{"compound": "amorphous In-Ga-Zn oxide (In:Ga:Zn = 3:2:1)", "system": "In atom (bonded to 6 O; 3.23 Å from the defect) at an O vacancy holding two H (charge 0; as two H on metals; the missing O was bonded to 2 In and 1 Ga; nearest metals Ga at 2.0 Å, In at 2.0 Å, In at 2.2 Å, Ga at 3.2 Å and Ga at 3.4 Å)", "method": "DFT (r2SCAN)", "remark": "not checked against measurements; a learned potential made the glass; with the core hole its sign may differ", "initial-state ΔBE(In 1s) vs. the In mean in the defect-free film [eV]": -0.10, "initial-state contribution to the In 1s binding energy shift, referenced to the same atom with no defect present [eV]": -0.13}
{"compound": "non-crystalline In-Ga oxide of metal composition In:Ga = 3:1", "system": "In atom (bonded to 6 O; 3.43 Å from the defect) at an O vacancy holding one H (charge +1; as H on metal; the missing O was bonded to 3 In and 1 Ga; nearest metals Ga at 1.8 Å, In at 2.2 Å, In at 2.3 Å, In at 2.8 Å and Ga at 3.4 Å)", "method": "DFT (r2SCAN)", "remark": "not checked against measurements; a learned potential made the glass; without the cell's charged background, about 0.2 eV higher per unit of positive charge; with the core hole its sign may differ", "initial-state ΔBE(In 1s) vs. the In mean in the defect-free film [eV]": -0.02, "initial-state contribution to the In 1s binding energy shift, referenced to the same atom with no defect present [eV]": 0.05}
{"compound": "non-crystalline In-Ga oxide of metal composition In:Ga = 2:1", "system": "In atom (bonded to 6 O; to 5 O without the defect; 2.70 Å from the defect) at interstitial H (charge +1; as a hydroxyl; nearest metals Ga at 2.4 Å, In at 2.6 Å, Ga at 2.7 Å, In at 2.7 Å and Ga at 2.8 Å)", "method": "DFT (r2SCAN)", "remark": "not checked against measurements; a learned potential made the glass; without the cell's charged background, about 0.2 eV higher per unit of positive charge; with the core hole its sign may differ", "initial-state ΔBE(In 1s) vs. the In mean in the defect-free film [eV]": 0.24, "initial-state contribution to the In 1s binding energy shift, referenced to the same atom with no defect present [eV]": 0.28}
{"compound": "amorphous In-Zn oxide (In:Zn = 5:1)", "system": "In atom (bonded to 6 O; 3.26 Å from the defect) at an O vacancy with one H 2.8 Å away (charge -1; as H on metal; the missing O was bonded to 3 In; the metals nearest to the vacant site are In at 1.5 Å, In at 1.9 Å, In at 2.3 Å, In at 2.8 Å and In at 3.4 Å)", "method": "DFT (r2SCAN)", "remark": "not checked against measurements; a learned potential made the glass; metals trap two of the electrons, and in HSE06 such forms are almost never as stable as charge +1; without the cell's charged background, about 0.2 eV higher per unit of positive charge; with the core hole its sign may differ", "initial-state ΔBE(In 1s) vs. the In mean in the defect-free film [eV]": -0.22, "initial-state contribution to the In 1s binding energy shift, referenced to the same atom with no defect present [eV]": -0.05}